Simulation summary

rev-vdW-DF2 predicts that CH$_3$C(CH$_2$)C(CH$_3$)CH$_2$O on the (10$\bar{1}$5) surface of ruthenium has a smallest bond length between C of the adsorbate and Ru of the surface of 2.13 Å, a smallest bond length between O of the adsorbate and Ru of the surface of 1.91 Å, a longest C-C bond length in the adsorbate of 1.53 Å and a carbon–oxygen bond length in the adsorbate of 1.43 Å.